formula & space group & case & theory & remark & result \\
\hline
cubic cesium tin bromide & Pm3̄m, #221 & - & r²SCAN & - & volume per atom 39.9 Å3/atom \\
intermetallic Ir₂Cu & I4/mcm, #140 & - & PET-OMat-S (machine-learned potential) & - & volume per atom 13.9 Å3/atom \\
IrPt₃Si₄ (iridium platinum silicide) & Pm, #6 & - & SCAN & - & average DOS within approximately ±0.2 eV of the Fermi level 0.221 states/eV per atom \\
YLuAl₂O₆ (yttrium lutetium aluminum oxide) & I4̄2m, #121 & at 15 GPa & PET-OMat-S (machine-learned potential) & - & lowest ω_opt(Γ) (< 0 if imaginary) -188.8 cm-1 \\
TaNb3P4 & P1 & - & MACE-MPA-0 (machine-learned potential) & - & volume per atom 15.5 Å3/atom \\
Hf3NbO8 & Pm-3m & +1.5% biaxial strain in the (001) plane & r²SCAN & - & ρ_calc 9.693 g/cm^3; mean NN distance 2.189 Å; smallest first-neighbour distance of hafnium 2.191 Å; maximum distance from Hf to its first-shell neighbors 2.193 Å; strain component in the direction normal to (001) -0.643 % \\
Mn₃Fe₂RuAs₃ (manganese iron ruthenium arsenide) & Amm2, #38 & +0.8% uniaxial strain along [100] & PET-OMat-S (machine-learned potential) & - & strain energy 0.276 meV atom⁻¹; stress along the uniaxial loading direction (positive for tension) 0.868 GPa \\
W₂SSe₃ & P6̄m2, #187 & - & r2SCAN+D3(BJ) & - & formation energy -0.70 eV/atom \\
NdAu₂Ge₂ (neodymium gold germanide) & I4/mmm, #139 & on the lattice of NdAu2Si2 & GGA-PBEsol & - & mean NN distance 2.600 Å; ⟨dNN⟩ (Ge site, 5-fold coordination) 2.499 Å \\
PbGe₂Te₃ & P3̄m1, #164 & - & GGA-PBE & - & length of lattice vector a 4.361 Å; c lattice constant 10.85 Å; ρ_calc 6.833 g/cm^3; mean NN distance 3.062 Å \\
In₂SeS & - & 2D sheet, +3% biaxial strain in its plane & RPBE & doubtful & electron affinity (EA) 4.57 eV \\
Nb₄CAs₃ & Pmmm, #47 & - & LAK & - & calculated band gap 0.00 eV \\
manganese sulfide (MnS) & P6₃/mmc, #194 & at 9 GPa & DFT-LDA & doubtful & average Fermi velocity 2.258 10⁵ m/s \\
InBAl₂As₄ & Pm, #6 & -2.4% uniaxial strain along [100] & r2SCANh & - & calculated lowest direct bandgap 1.287 eV \\
CdMnSe₂ (cadmium manganese selenide) & Cm, #8 & +1.6% biaxial strain in the (010) plane & GGA-PBEsol & - & mh* (harmonic average over directions) 0.957 m0; maximum site-projected spin moment 4.158 Bohr magnetons; strain energy 2.636 meV atom⁻¹; average in-plane stress (tensile positive) 1.067 GPa \\
CoCuAl & F-43m & - & PET-OMat-S (machine-learned potential) & - & lowest ω_opt(Γ) (< 0 if imaginary) 209.3 cm-1 \\